formula, space group, theory, energy relative to the composition-weighted average of CuHg2GaSe4 and CuCd2GaSe4 in their I-42m forms [meV atom⁻¹]
ordered CuCd0.5Hg1.5GaSe4, C2, GGA-PBEsol, 0.305